{"formula": "Ce2SbN", "sg": "R-3m", "xc": "DFT-r2SCAN", "heat of formation [eV atom⁻¹]": -1.3}
{"formula": "TaFeO4", "sg": "P2/c", "xc": "DFT-PBE", "mass density [g/cm3]": 7.45, "decomposition energy (negative if stable) [meV per atom]": 44, "cohesive energy [eV atom⁻¹]": 6.40}